Calculated properties

crystal	system	functional	remark	result
gaseous LaI3	name: lanthanum triiodide	B2GP-PLYP-D3(BJ)//ωB97X-D3(BJ)	-	IE_v 9.46 eV
hydroxylated α-cristobalite SiO2(101) (single silanols, 4.9 OH/nm²)	C atom (in C7H11Ru; bonded to 3 C and Ru; one of 2 alike) of the adsorbed product of the step O-H* + Ru(EtCp)(dmpd) → O-Ru(dmpd)* + EtCpH (dmpd = 2,4-dimethylpentadienyl), coverage 0.61 per nm²	r2SCAN ΔSCF on r2SCAN+rVV10 geometries	its lab check passed, but had no case like this; the product may have lower forms	binding energy E_b of the carbon 1s level with respect to the vacuum level of the surface without adsorbates (calibrated to one measured line) 290.68 eV
(111) surface of diamond covered with hydrogen except at the reaction site	reaction C2H2(g) → C2H2* (addition to dangling bonds; one C atom bonds to each site) at two neighbouring top atoms (bare C and bare C), 0.88 nm² cell	RPBE//r2SCAN+rVV10	not checked against measurements; a structure isn't fully relaxed; its electronic state is in doubt	adsorption energy of the reactant before it reacts (negative values mean binding) 0.18 eV; energy of the product relative to the separated reactants -3.56 eV
amorphous In-Ga-Zn-O (In:Ga:Zn = 3:1:2)	O atom (bonded to 3 In at 2.02 to 2.14 Å), defect-free, quenched sample 4	HSE06 on r2SCAN geometries	such values missed their lab check; a learned potential made the glass	¹⁷O QCC (C_Q) 6.11 MHz